We ran LDA on the (010) facet of FePdSb4 (space group No. 14) (12.7 Å slab) (remark: doubtful: it includes the strain energy of another functional's geometry) and found that its surface energy per unit area is 0.75 J m⁻².
When V_{S}[0] in a sheet of Hf2S6Ti (simulation box of 36 atoms) is calculated with r2SCAN, the M_tot per cell is 2 μ_B and the highest spin moment of any atom is 0.634 μ_B.
We ran DD-r2SCANH on V_{Se}[0] in AgLaOSe (space group No. 129) (simulation box of 32 atoms) and found that its theoretical largest gap near EF is 2.128 eV and its theoretical highest occupied to lowest unoccupied eigenvalue gap is 2.128 eV.
When Ag_{Pd} (next to 4 Au and 8 Pd) in Au2CuPd5 (space group No. 139) (site fraction 1/20) is calculated with TM (remark: doubtful: it includes the strain energy of another functional's geometry), the substitution energy is 0.03 eV.
When Al_{Si} (site 1 of 6) in ordered Si1.5Ge0.5C (space group No. 1) (site fraction 1/12) is calculated with PBEsol, the density of states within about 0.4 eV of the Fermi energy is 0.113 states/eV per atom.
When the (100) surface of Cs2MgCl4 (space group I4/mmm) (7.6 Å film) is calculated with LDA, the theoretical band-gap energy is 4.26 eV.
When the (11-20) facet of PbSnO3 (lead metastannate) (space group No. 148) (5.5 Å slab) is calculated with SevenNet-0 (machine-learned potential), the surface energy per unit area is 0.55 J m⁻².
We ran PBEsol on LaNiRhSbSn (space group No. 129) and found that its Hill-averaged shear modulus GH is 50.99 GPa, its VRH Young's modulus is 133.8 GPa, its C11 is 184.9 GPa, its C12 is 66.24 GPa, its C13 is 99.03 GPa and its C33 is 171.9 GPa.
When Sb_{Se} (site 1 of 3) in ordered Cd0.5Hg0.5Se0.5Te0.5 (space group No. 156) (site fraction 1/9) is calculated with MS-B86bl (remark: doubtful: it includes the strain energy of another functional's geometry), the substitution energy is 1.10 eV.
We ran optPBE-vdW on Zn substituting for P in Pu4As3P (space group Pm-3m) (1 in 4) and found that its density of states within about 0.4 eV of the Fermi energy is 2.854 states/eV per atom, its spin polarization near the Fermi level is 96.58 %, its M_tot per cell is 82.89 μ_B and its highest spin moment of any atom is 5.112 μ_B.
When the (110) facet of AlC2Hf (space group No. 123) (13.5 Å slab) is calculated with r2SCAN+SOC, the density of states within about 0.2 eV of the Fermi energy is 0.569 states/eV per atom.
We ran PBEsol on P_{In}[0] (site 1 of 3) in ordered In0.875Ga0.125P (space group No. 42) (simulation box of 32 atoms) and found that its theoretical highest occupied to lowest unoccupied eigenvalue gap is 0.000 eV.
When CdISb (space group No. 11) is calculated with TASK, the conduction-band effective mass is 0.21 m0.
When the (100) facet of In2Pd (space group No. 140) (6.5 Å slab) is calculated with r2SCAN+D3(BJ) (remark: doubtful), the density of states within about 0.2 eV of the Fermi energy is 0.437 states/eV per atom.
When W2S3 (space group P21/m) is calculated with PBEsol, the density of states within about 0.4 eV of the Fermi energy is 0.366 states/eV per atom.
We ran HISS on the (10-10) facet of Al3Hf3Ir2Rh (space group No. 189) (18.6 Å slab) and found that its work function Φ is 4.21 eV.
When V_{Zn}[0] (site 1 of 4) in Hg2S3Se3Zn4 (space group No. 1) (simulation box of 24 atoms) is calculated with r2SCAN, the average outward relaxation of the first-neighbor shell around the defect is -0.041 Å and the maximum displacement of a host atom from its unrelaxed position is 0.162 Å.
We ran r2SCAN on Ru5V (space group No. 1) and found that its density of states within about 0.4 eV of the Fermi energy is 0.892 states/eV per atom.
When Zr_{Ti} (13-fold site) in In3O2Ti9 (space group No. 164) (site fraction 1/18) is calculated with vdW-DF-C09, the density of states within about 0.4 eV of the Fermi energy is 1.016 states/eV per atom.
We ran v2-sregTM on W3ReSe7Te (space group Pm) and found that its density of states within about 0.4 eV of the Fermi energy is 0.219 states/eV per atom.
We ran PBEsol on NaCl-type scandium monosulphide and found that its density of states within about 0.4 eV of the Fermi energy is 0.519 states/eV per atom, its Hill-averaged shear modulus GH is 57.95 GPa, its VRH Young's modulus is 148.0 GPa, its C11 is 267.6 GPa, its C12 is 32.37 GPa and its C44 is 34.54 GPa.
When the (100) facet of IrSi (iridium monosilicide) (space group No. 14) (16.8 Å slab) is calculated with optPBE-vdW, the density of states within about 0.2 eV of the Fermi energy is 0.346 states/eV per atom.
We ran HSE06 on orthorhombic calcium metaplumbate and found that its theoretical band-gap energy is 1.76 eV.
We ran vdW-DF-C09 on the (110) surface of CsRb4Br5 (space group I4/mmm) (3.5 Å film) (remark: doubtful: it includes the strain energy of another functional's geometry) and found that its surface energy per unit area is 0.21 J m⁻².